According to r2SCAN+rVV10, C26H22N2O10S2 (space group P-1) has a Pugh ratio (K/G) of 3.33, a longitudinal speed of sound of 3.96 km/s, a shear wave velocity of 1.84 km/s, an average elastic wave velocity vm of 2.07 km/s, a Debye temperature (ΘD) of 290 K and an amorphous limit of the lattice thermal conductivity of 0.95 W m⁻¹ K⁻¹.

According to r2SCAN+rVV10, BiPd2Te2 (space group P63/mmc, no. 194) (remark: metallic, and in good metals electrons carry most of the heat) has a Pugh ratio (K/G) of 2.65, a longitudinal speed of sound of 3.07 km/s, a shear wave velocity of 1.54 km/s, an average elastic wave velocity vm of 1.72 km/s, a Debye temperature (ΘD) of 178 K and an amorphous limit of the lattice thermal conductivity of 0.41 W m⁻¹ K⁻¹.

At the DFT-r2SCAN level, Sr2PtCuIn4 (space group Amm2, no. 38) (remark: metallic, and in good metals electrons carry most of the heat) shows a Pugh ratio (K/G) of 1.83, a longitudinal speed of sound of 3.44 km/s, a shear wave velocity of 1.93 km/s, an average elastic wave velocity vm of 2.15 km/s, a Debye temperature (ΘD) of 220 K and an amorphous limit of the lattice thermal conductivity of 0.48 W m⁻¹ K⁻¹.

At the DFT-r2SCAN level, Sc4PdAgZn2 (space group R-3m, no. 166) (remark: metallic, and in good metals electrons carry most of the heat) shows a Pugh ratio (K/G) of 2.24, a longitudinal speed of sound of 5.04 km/s, a shear wave velocity of 2.67 km/s, an average elastic wave velocity vm of 2.98 km/s, a Debye temperature (ΘD) of 334 K and an amorphous limit of the lattice thermal conductivity of 0.82 W m⁻¹ K⁻¹.

According to DFT-r2SCAN, Mg2B24C (space group P-4n2, no. 118) has a Pugh ratio (K/G) of 1.04, a longitudinal speed of sound of 13.7 km/s, a shear wave velocity of 8.91 km/s, an average elastic wave velocity vm of 9.78 km/s, a Debye temperature (ΘD) of 1485 K and an amorphous limit of the lattice thermal conductivity of 4.6 W m⁻¹ K⁻¹.

At the DFT-r2SCAN level, Mg2GaPN4 (space group Pmn21, no. 31) shows a Pugh ratio (K/G) of 1.89, a longitudinal speed of sound of 8.66 km/s, a shear wave velocity of 4.83 km/s, an average elastic wave velocity vm of 5.37 km/s, a Debye temperature (ΘD) of 720 K and an amorphous limit of the lattice thermal conductivity of 2.1 W m⁻¹ K⁻¹.

At the r2SCAN+rVV10 level, MgSn2As2 (space group R-3m, no. 166) (remark: metallic, and in good metals electrons carry most of the heat) shows a Pugh ratio (K/G) of 1.68, a longitudinal speed of sound of 4.15 km/s, a shear wave velocity of 2.39 km/s, an average elastic wave velocity vm of 2.65 km/s, a Debye temperature (ΘD) of 275 K and an amorphous limit of the lattice thermal conductivity of 0.60 W m⁻¹ K⁻¹.

At the DFT-r2SCAN level, Sc6SbAs3S2 (space group C2/m, no. 12) (remark: metallic, and in good metals electrons carry most of the heat) shows a Pugh ratio (K/G) of 1.49, a longitudinal speed of sound of 6.04 km/s, a shear wave velocity of 3.60 km/s, an average elastic wave velocity vm of 3.98 km/s, a Debye temperature (ΘD) of 434 K and an amorphous limit of the lattice thermal conductivity of 0.99 W m⁻¹ K⁻¹.

According to DFT-r2SCAN, TiTa3Mo4 (space group P4/mmm, no. 123) (remark: metallic, and in good metals electrons carry most of the heat) has a Pugh ratio (K/G) of 4.16, a longitudinal speed of sound of 4.88 km/s, a shear wave velocity of 2.08 km/s, an average elastic wave velocity vm of 2.35 km/s, a Debye temperature (ΘD) of 276 K and an amorphous limit of the lattice thermal conductivity of 0.78 W m⁻¹ K⁻¹.

According to DFT-r2SCAN, Th7Co3 (space group P63mc, no. 186) (remark: metallic, and in good metals electrons carry most of the heat) has a Pugh ratio (K/G) of 3.24, a longitudinal speed of sound of 2.97 km/s, a shear wave velocity of 1.39 km/s, an average elastic wave velocity vm of 1.56 km/s, a Debye temperature (ΘD) of 159 K and an amorphous limit of the lattice thermal conductivity of 0.37 W m⁻¹ K⁻¹.

According to r2SCAN+rVV10, CaSn4Se5 (space group Immm, no. 71) has a Pugh ratio (K/G) of 1.72, a longitudinal speed of sound of 4.10 km/s, a shear wave velocity of 2.34 km/s, an average elastic wave velocity vm of 2.60 km/s, a Debye temperature (ΘD) of 259 K and an amorphous limit of the lattice thermal conductivity of 0.54 W m⁻¹ K⁻¹.

At the DFT-r2SCAN level, EuZrS3 (space group Pnma) shows a Pugh ratio (K/G) of 1.72, a longitudinal speed of sound of 4.55 km/s, a shear wave velocity of 2.61 km/s, an average elastic wave velocity vm of 2.90 km/s, a Debye temperature (ΘD) of 307 K and an amorphous limit of the lattice thermal conductivity of 0.69 W m⁻¹ K⁻¹.